First-principles data

Compound  System  Functional  Remark  Result
low-cristobalite SiO2(101) with 4.9 NH2 per square nanometre  etch step (*O)3Si(OH) + H2O(g) + H2O(g) → (*O)2Si(OH)2 + *OH + H2O(g) (H2O breaking the Si-O back bond, with a second H2O as the proton's relay), 1.63 nm² cell  r²SCAN+rVV10  the surface is metastable, as it has a lower form  Si-O distance at the transition state (a bond that the reaction forms) 1.79 Å; transition-state O-H distance, shorter of the two bonds made 1.11 Å; O-H distance at the TS (longer of the two bonds formed) 1.33 Å; transition-state O-H bond length, shorter of the two bonds broken 1.13 Å; transition-state O-H bond length, longer of the two bonds broken 1.33 Å; scissile Si–O bond length in the transition structure 1.82 Å
bare anatase TiO2(101)  reaction SiCl4 → SiCl3* + Cl* (dissociative adsorption), 1.16 nm² cell  r²SCAN+rVV10  -  TS bond length of the new Si-O bond 2.35 Å; TS bond length of the new Cl-Ti bond 2.79 Å; TS bond length of the scissile Si-Cl bond 2.10 Å